formula & space group & system & functional & remark & result \\
\hline
W–Br bond cleavage in adsorbed WBr on W(110), leaving W* and Br* & - & - & r2SCAN+rVV10//rev-vdW-DF2 & this method puts whole depositions too far uphill & reaction energy (each species adsorbed separately) -0.20 eV \\
wurtzite gallium nitride & No. 186 & Cu-for-Ga substitution (Cu_Ga), 1 × 10²⁰ cm⁻³ defects in the -1 charge state, 1 unpaired electron each, excluding scattering by free carriers & PBEsol (partly with r2SCAN force constants) + T-matrix and Boltzmann transport & the same calculation in r2SCAN missed its lab check on dopants that give free carriers; the defect's scattering is probably a little low; leaves out scattering by the defect's spin or reorientation; sensitive to a small gap between the defect's levels & mean phonon-defect scattering rate from the force-constant change alone (1 THz) 19 ns⁻¹; mean phonon-defect scattering rate from the force-constant change alone (1.5 THz) 290 ns⁻¹; mean phonon-defect scattering rate from the force-constant change alone (2 THz) 170 ns⁻¹; mean phonon-defect scattering rate from the force-constant change alone (3 THz) 110 ns⁻¹; mean phonon-defect scattering rate from the force-constant change alone (4 THz) 70 ns⁻¹; mean phonon-defect scattering rate from the force-constant change alone (6 THz) 54 ns⁻¹ \\